| crystal | symmetry | system | functional | adsorption energy of whole N2 in RPBE [eV] |
|---|---|---|---|---|
| Y-Ru-Al compound Y2Ru2Al | No. 71 | (100)-oriented surface | RPBE | -0.23 |